{"formula": "monoclinic HfO2", "sg": "P21/c", "case": "Ca on Hf's site next to W on Hf's site, in its lowest form at each charge", "xc": "r2SCAN", "remark": "not checked against measurements", "minimum principal component of the elastic dipole tensor for q = 0 (positive = expansive) [eV]": -0.5, "intermediate eigenvalue of the elastic dipole tensor in charge state 0 (positive for lattice expansion) [eV]": 3.4, "largest principal value of the elastic dipole tensor in charge state 0 (positive for lattice expansion) [eV]": 4.5}
{"formula": "silicon-I", "case": "S–Se defect pair (S(Si)–Se(Si)), ground-state structure at each charge state q", "xc": "r2SCAN", "minimum principal component of the elastic dipole tensor for q = 0 (positive = expansive) [eV]": 0.2, "intermediate eigenvalue of the elastic dipole tensor in charge state 0 (positive for lattice expansion) [eV]": 0.2, "largest principal value of the elastic dipole tensor in charge state 0 (positive for lattice expansion) [eV]": 5.9}
{"formula": "quartz (silica)", "sg": "P3221, #154", "case": "S–Sn defect pair (S(O)–Sn(Si)), ground-state structure at each charge state q", "xc": "HSE06", "remark": "not checked against measurements", "minimum principal component of the elastic dipole tensor for q = 0 (positive = expansive) [eV]": 2.9, "intermediate eigenvalue of the elastic dipole tensor in charge state 0 (positive for lattice expansion) [eV]": 7.9, "largest principal value of the elastic dipole tensor in charge state 0 (positive for lattice expansion) [eV]": 13.3}
{"formula": "3C-SiC", "sg": "F-43m", "case": "C on Si's site next to N on C's site, in its lowest form at each charge", "xc": "HSE06", "remark": "not checked against measurements", "minimum principal component of the elastic dipole tensor for q = 0 (positive = expansive) [eV]": -20.6, "intermediate eigenvalue of the elastic dipole tensor in charge state 0 (positive for lattice expansion) [eV]": -20.6, "largest principal value of the elastic dipole tensor in charge state 0 (positive for lattice expansion) [eV]": 7.3}
{"formula": "cubic Sc2O3", "sg": "Ia-3", "case": "F on O's site next to a vacancy of O, in the lowest form on its migration path", "xc": "HSE06", "remark": "the pair may not be bound; a rival form or path lies close; not checked against measurements", "lowest eigenvalue of the elastic dipole tensor in charge state +3, with the Fermi level at the VBM (positive for lattice expansion) [eV]": 2.6, "intermediate principal value of the elastic dipole tensor (positive = expansive) for charge state +3, Fermi level at the VBM [eV]": 6.4, "highest principal component of the elastic dipole tensor, P_max (charge state +3, Fermi level at the valence band maximum, positive for expansion of the host) [eV]": 8.7}
{"formula": "cubic yttrium oxide", "case": "Hf–vacancy defect pair (Hf(Y)–V(O)), ground-state structure at each charge state q", "xc": "HSEsol", "remark": "not checked against measurements", "lowest eigenvalue of the elastic dipole tensor in charge state +1, with the Fermi level at the VBM (positive for lattice expansion) [eV]": -7.8, "intermediate principal value of the elastic dipole tensor (positive = expansive) for charge state +1, Fermi level at the VBM [eV]": -6.0, "highest principal component of the elastic dipole tensor, P_max (charge state +1, Fermi level at the valence band maximum, positive for expansion of the host) [eV]": -4.0}
{"formula": "alpha-alumina", "case": "Cl–F defect pair (Cl(O)–F(O)), ground-state structure at each charge state q", "xc": "DD-r2SCAN", "remark": "not checked against measurements", "minimum principal component of the elastic dipole tensor for q = 0 (positive = expansive) [eV]": 20.3, "intermediate eigenvalue of the elastic dipole tensor in charge state 0 (positive for lattice expansion) [eV]": 32.5, "largest principal value of the elastic dipole tensor in charge state 0 (positive for lattice expansion) [eV]": 42.4}
{"formula": "cubic zinc sulfide", "case": "Ag–H defect pair (Ag(Zn)–H(i)), ground-state structure at each charge state q", "xc": "HSE06", "remark": "the pair may not be bound; not checked against measurements", "lowest eigenvalue of the elastic dipole tensor in charge state -2, with the Fermi level at the VBM (positive for lattice expansion) [eV]": 4.9, "intermediate principal value of the elastic dipole tensor (positive = expansive) for charge state -2, Fermi level at the VBM [eV]": 6.3, "highest principal component of the elastic dipole tensor, P_max (charge state -2, Fermi level at the valence band maximum, positive for expansion of the host) [eV]": 7.6}
{"formula": "hexagonal gallium nitride", "case": "Ca–Sn defect pair (Ca(Ga)–Sn(Ga)), ground-state structure at each charge state q", "xc": "HSEsol", "remark": "not checked against measurements", "lowest eigenvalue of the elastic dipole tensor in charge state +1, with the Fermi level at the VBM (positive for lattice expansion) [eV]": 16.5, "intermediate principal value of the elastic dipole tensor (positive = expansive) for charge state +1, Fermi level at the VBM [eV]": 24.7, "highest principal component of the elastic dipole tensor, P_max (charge state +1, Fermi level at the valence band maximum, positive for expansion of the host) [eV]": 25.3}
{"formula": "HfSiO4", "sg": "I41/amd", "case": "F on O's site next to N on O's site, in its lowest form at each charge", "xc": "HSE06", "remark": "the supercell may bias an open shell's anisotropy; not checked against measurements", "lowest eigenvalue of the elastic dipole tensor in charge state +1, with the Fermi level at the VBM (positive for lattice expansion) [eV]": -0.4, "intermediate principal value of the elastic dipole tensor (positive = expansive) for charge state +1, Fermi level at the VBM [eV]": 6.2, "highest principal component of the elastic dipole tensor, P_max (charge state +1, Fermi level at the valence band maximum, positive for expansion of the host) [eV]": 11.2}
{"formula": "monoclinic gallium oxide", "case": "Ca–Li defect pair (Ca(Ga)–Li(Ga)), ground-state structure at each charge state q", "xc": "DD-r2SCAN", "remark": "the supercell may bias an open shell's anisotropy; not checked against measurements", "minimum principal component of the elastic dipole tensor for q = 0 (positive = expansive) [eV]": 7.7, "intermediate eigenvalue of the elastic dipole tensor in charge state 0 (positive for lattice expansion) [eV]": 18.2, "largest principal value of the elastic dipole tensor in charge state 0 (positive for lattice expansion) [eV]": 21.3}
{"formula": "diamond-cubic germanium", "case": "Ga-vacancy complex (Ga(Ge)–V(Ge)), ground-state structure at each charge state q", "xc": "DD-r2SCAN", "minimum principal component of the elastic dipole tensor for q = 0 (positive = expansive) [eV]": -9.7, "intermediate eigenvalue of the elastic dipole tensor in charge state 0 (positive for lattice expansion) [eV]": -4.9, "largest principal value of the elastic dipole tensor in charge state 0 (positive for lattice expansion) [eV]": -1.5}
{"formula": "rhombohedral lanthanum aluminate", "sg": "R-3c, #167", "case": "Mg–Sr defect pair (Mg(Al)–Sr(La)), ground-state structure at each charge state q", "xc": "HSE06", "remark": "rough, as the host's stress is far from linear; the pair may not be bound; not checked against measurements", "lowest eigenvalue of the elastic dipole tensor in charge state -2, with the Fermi level at the VBM (positive for lattice expansion) [eV]": 9.0, "intermediate principal value of the elastic dipole tensor (positive = expansive) for charge state -2, Fermi level at the VBM [eV]": 10.8, "highest principal component of the elastic dipole tensor, P_max (charge state -2, Fermi level at the valence band maximum, positive for expansion of the host) [eV]": 11.5}
{"formula": "wurtzite aluminum nitride", "case": "Sc–Y defect pair (Sc(Al)–Y(Al)), ground-state structure at each charge state q", "xc": "HSEsol", "remark": "not checked against measurements", "minimum principal component of the elastic dipole tensor for q = 0 (positive = expansive) [eV]": 17.4, "intermediate eigenvalue of the elastic dipole tensor in charge state 0 (positive for lattice expansion) [eV]": 29.5, "largest principal value of the elastic dipole tensor in charge state 0 (positive for lattice expansion) [eV]": 30.2}
{"formula": "cubic diamond (carbon)", "case": "Pt at an interstitial site, in the lowest-energy configuration along its migration path", "xc": "HSE06", "remark": "a rival form or path lies close; the same calculation in r2SCAN missed its lab check", "minimum principal component of the elastic dipole tensor for q = 0 (positive = expansive) [eV]": 52.3, "intermediate eigenvalue of the elastic dipole tensor in charge state 0 (positive for lattice expansion) [eV]": 60.9, "largest principal value of the elastic dipole tensor in charge state 0 (positive for lattice expansion) [eV]": 98.0}
{"formula": "zinc-blende gallium antimonide", "case": "Be–H defect pair (Be(Ga)–H(i)), ground-state structure at each charge state q", "xc": "DD-r2SCAN", "remark": "not checked against measurements", "minimum principal component of the elastic dipole tensor for q = 0 (positive = expansive) [eV]": -1.2, "intermediate eigenvalue of the elastic dipole tensor in charge state 0 (positive for lattice expansion) [eV]": -1.2, "largest principal value of the elastic dipole tensor in charge state 0 (positive for lattice expansion) [eV]": 0.9}
{"formula": "beta-silicon nitride", "case": "Si–Si defect pair (Si(N)–Si(N)), ground-state structure at each charge state q", "xc": "r2SCAN", "remark": "not checked against measurements", "lowest eigenvalue of the elastic dipole tensor in charge state -2, with the Fermi level at the VBM (positive for lattice expansion) [eV]": 9.8, "intermediate principal value of the elastic dipole tensor (positive = expansive) for charge state -2, Fermi level at the VBM [eV]": 42.1, "highest principal component of the elastic dipole tensor, P_max (charge state -2, Fermi level at the valence band maximum, positive for expansion of the host) [eV]": 57.3}
{"formula": "monoclinic zirconia", "sg": "P21/c, #14", "case": "Ge–Ti defect pair (Ge(Zr)–Ti(Zr)), ground-state structure at each charge state q", "xc": "HSE06", "remark": "not checked against measurements", "lowest eigenvalue of the elastic dipole tensor in charge state -2, with the Fermi level at the VBM (positive for lattice expansion) [eV]": -0.8, "intermediate principal value of the elastic dipole tensor (positive = expansive) for charge state -2, Fermi level at the VBM [eV]": 1.9, "highest principal component of the elastic dipole tensor, P_max (charge state -2, Fermi level at the valence band maximum, positive for expansion of the host) [eV]": 10.5}
{"formula": "zinc-blende indium phosphide", "sg": "F-43m, #216", "case": "Ir on the In site, ground-state structure at each charge state q", "xc": "r2SCAN", "remark": "the spin is unsure", "minimum principal component of the elastic dipole tensor for q = 0 (positive = expansive) [eV]": -10.0, "intermediate eigenvalue of the elastic dipole tensor in charge state 0 (positive for lattice expansion) [eV]": -5.3, "largest principal value of the elastic dipole tensor in charge state 0 (positive for lattice expansion) [eV]": -5.3}
{"formula": "hexagonal La2O3", "sg": "P-3m1", "case": "F on O's site next to Zr on La's site, in its lowest form at each charge", "xc": "HSE06", "remark": "the supercell may bias an open shell's anisotropy; not checked against measurements", "lowest eigenvalue of the elastic dipole tensor in charge state +1, with the Fermi level at the VBM (positive for lattice expansion) [eV]": -4.3, "intermediate principal value of the elastic dipole tensor (positive = expansive) for charge state +1, Fermi level at the VBM [eV]": -0.6, "highest principal component of the elastic dipole tensor, P_max (charge state +1, Fermi level at the valence band maximum, positive for expansion of the host) [eV]": 1.0}